Crystal, Symmetry, Method, Net magnetic moment [μB/atom]
NbVO4, Cmm2, r2SCAN+U, 0.0
Nb2FeIn, P4/mmm, r²SCAN, 0.0
Ti2MnCo, Fm-3m, r²SCAN, 0.0
MoNi3Pt4, I4/mmm, r²SCAN, 0.0
Hf2Co3Ru, R-3m, r²SCAN, 0.7
Rb2PaI2Br4, I4/mmm, r2SCAN+rVV10, 0.0
MgZr3Ir4, R-3m, r²SCAN, 0.1
Ti6MnFe5, Cmmm, r²SCAN, 0.0
Rb2PuHCl6, P-1, r2SCAN+rVV10, 0.5
Nb7Fe6B8, P6/m, r²SCAN, 0.0
CuZnP2O7, P-1, r²SCAN, 0.0
CsLiReCl6, P312, r2SCAN+rVV10, 0.0
RbBiCrCl6, C2, r2SCAN+U+rVV10, 0.4
AuUI6, C2/m, r2SCAN+rVV10, 0.1
CuMnNpS4, Imma, r²SCAN, 1.0
Sr3Ag, Cmcm, r²SCAN, 0.0
Fr2CoSe2, Ibam, r2SCAN+rVV10, 0.0
LaCeO2Cl2, P4mm, r2SCAN+U, 0.2
BaPdCr2O8, P-3, r²SCAN, 0.2
LiCu3Ru2O6, C2/m, r²SCAN, 0.0
La6Zn5Sn, Cmmm, r²SCAN, 0.0
SrFe4Ge6, I-42m, r²SCAN, 0.0
K2MoBr6, I4/m, r2SCAN+U+rVV10, 0.0
Li2FeTeO6, P1, r2SCAN+U, 0.0